Computed values

formula, case, theory, remark, onset of the O K-edge absorption (where the cross-section reaches 0.25 Mb) [eV], centroid of the O K-edge absorption (over 528 to 548 eV) [eV], peak energy of the O K-edge absorption (1st of 3 peaks) [eV], peak energy of the O K-edge absorption (2nd of 3 peaks) [eV], peak energy of the O K-edge absorption (3rd of 3 peaks) [eV]
amorphous InGaZnO4 (cooled at 270 K/ps), "O atom (neighbours Ga at 1.87 Å (which has 4 O), Ga at 2.09 Å (5 O), Zn at 2.15 Å (4 O), Zn at 2.29 Å (5 O), In at 2.32 Å (6 O)), defect-free, quenched sample 4, rearranged to a lower form, 1 eV broadening, energy scale calibrated to ZnO's measured peak", LAK with a full core hole on r2SCAN geometries, such values missed their lab check; a learned potential made the glass, 532.37, 538.47, 534.4, 538.4, 541.0